Calculated properties

Calculations on Y3PTe3 (P2_1/m) with r2SCAN+rVV10 yield a mean atomic volume of 30.5 Å3/atom. Measurements on MoS2 (phase not stated) find a Young's modulus of 270 GPa (2D material). With r2SCAN+D4, we obtain for rhombohedral MoS2 a shear modulus of 38 GPa and a Young's modulus (Y) of 92 GPa. Calculations on the Fe-Rh-Ga compound FeRh6Ga5 (Cmmm) with r2SCAN yield a mean atomic volume of 13.5 Å3/atom. With r2SCAN+D4, we obtain for Hf2PSe2 (R-3m) a shear modulus of 29 GPa and a Young's modulus (Y) of 72 GPa. Calculations on the (010) surface of Sc5SbSe4 (Immm) with r2SCAN+rVV10 yield a specific surface energy of 0.67 J/m2. Calculations on chalcopyrite ZnSiAs2 with r2SCAN yield a ΔE for the lowest-energy site swap of two unlike atoms of 1.16 eV. With r2SCAN+U, we obtain for Ba2CeMnO5 (barium cerium manganese oxide) (Cmc2_1) a mean atomic volume of 16.6 Å3/atom. With r2SCAN+U, we obtain for Ni15PdSi8O32 (C2/m) a B0 of 222 GPa. With r2SCAN, we obtain for ZnBeSi2N4 (Pc) a formation enthalpy of -1.15 eV per atom. With r2SCAN+rVV10, we obtain for the Sc-Ir-Ga compound ScIr2Ga7 (I4/mmm) a mean atomic volume of 16.8 Å3/atom. Calculations on LaCd3As3 (lanthanum cadmium arsenide) (Cmcm) with r2SCAN yield a magnetic moment per atom of 0.00 μ_B/atom. With r2SCAN, we obtain for the (0 0 1) surface plane of Ti-Re-Au compound Ti3Re2Au (P4/mmm) a r²SCAN adsorption energy of F of -2.383 eV. With PET-MAD scaled to r2SCAN, in a cluster expansion on structures that the potential relaxed and DFT didn't, we obtain for kesterite Ag2ZnGeS4 (I-4) (pair: Ag Zn) a critical temperature for disordering from a machine-learned interatomic potential's cluster expansion, scaled to density functional theory of 1330 K, an antisite defect fraction xAS(1000 K) from a DFT-scaled MLFF cluster expansion of 6.1 % and an ordering energy ΔE_ord (CE of a machine-learned interatomic potential, with scaling to DFT) of 36 meV per atom. With r2SCAN, we obtain for La3Rh2B2N3 (I4/mmm) a magnetic moment per atom of 0.00 μ_B/atom. Calculations on the (2 1 0) surface plane of TaNiB2 (tantalum nickel boride) (Pnma) (spin polarisation off) with r2SCAN+rVV10 yield a specific surface energy of 3.18 J/m2. Calculations on the (103) surface of Mn2Fe (I4/mmm) with r2SCAN yield a specific surface energy of 2.08 J/m2.